First-principles data

Q: What does PBEsol on HSE06 geometries give for the model's only Si atom bonded to three O and one H in the amorphous SiO2 in a stack of SiO$_2$/Si(111) interface (remark: atoms' shifts narrowly missed their lab check; one small model of the interface; the frozen core made Si's shifts 12% too large in test molecules; includes this model's interface dipole)?
A: The initial-state Si 2p binding-energy shift (relative to the mean line inside the Si) is 0.70 eV.

Task: estimate the optB88-vdW//rev-vdW-DF2 result for Al(CH$_3$)$_2$ClI(a) → Al(CH$_3$)ClI(a) + CH$_3$(a) at the Al-terminated Al$_3$Ta(110) surface (remark: the same calculation in rev-vdW-DF2 missed its lab check; the barrier may be too low, as DFT didn't follow the whole path).
Answer: activation barrier from the adsorbed reactant 0.99 eV

Task: estimate the RPBE//rev-vdW-DF2 result for MoHF5 adsorbed on Mo(110) (remark: the same calculation in rev-vdW-DF2 missed its lab check; some starts fell apart, so it may be short-lived).
Answer: formation energy (against Mo(s), HF(g) and H2(g)) -2.97 eV

Q: What does RPBE//rev-vdW-DF2 give for dissociation of adsorbed cyclo[CH$_2$CH$_2$CH$_2$CH$_2$CH$_2$CH$_2$] into cyclo[CH$_2$CH$_2$CH$_2$CH$_2$CH$_2$CH]* and H* on W(110)?
A: The energy of the transition state relative to the gas-phase reactant is 1.28 eV.

Task: estimate the r²SCAN result for Ge (space group #227) (strained along the (100) plane normal, no lateral cell relaxation).
Answer: volume change (at 18% tensile strain) 18.0 %, volume change (at 21% tensile strain) 21.0 %, volume change (at 24% tensile strain) 24.0 %, volume change (at 27% tensile strain) 27.0 %, volume change (at 30% tensile strain) 30.0 % and volume change (at 33% tensile strain) 33.0 %

Task: estimate the transition-state theory on optB88-vdW//r2SCAN+rVV10 result for RuO4 adsorbed on a full inhibitor layer of butylphosphonic acid (bound by BuPO3H2 → PC4H10O3* + ½ H2; 5.4 per nm²) on bare Cu(111) (1.48 nm² cell) (remark: not checked against measurements; the adsorbed precursor is ionized, so this holds only at about one per cell; with estimated vibrations).
Answer: Arrhenius activation energy of molecular desorption (250 °C) 0.44 eV, log10 of the rate constant of molecular desorption in s⁻¹ (150 °C) 10.1, log10 of the rate constant of molecular desorption in s⁻¹ (250 °C) 11.1 and log10 of the rate constant of molecular desorption in s⁻¹ (350 °C) 11.8

Q: What does scalar-relativistic CCSD(T) give for the isolated neutral Ne–Xe diatomic system (lowest state found, referenced to the free atoms) (remark: the same calculation in r2SCAN missed its lab check on noble gases' repulsion below 80 eV)?
A: The interaction energy (1.2 Å apart) is 42.38 eV, the interaction energy (1.3 Å apart) is 29.75 eV, the interaction energy (1.4 Å apart) is 21.53 eV, the interaction energy (1.5 Å apart) is 15.89 eV, the interaction energy (1.6 Å apart) is 11.79 eV and the interaction energy (1.8 Å apart) is 6.419 eV.

Task: estimate the scalar-relativistic r2SCAN result for the isolated neutral K–Hf diatomic system (head-on approach along the lowest potential curve found, at the stated c.m. energy) (remark: not checked against measurements).
Answer: distance of closest approach (at 300 eV) 0.835 Å, distance of closest approach (at 1000 eV) 0.599 Å and distance of closest approach (at 3000 eV) 0.4262 Å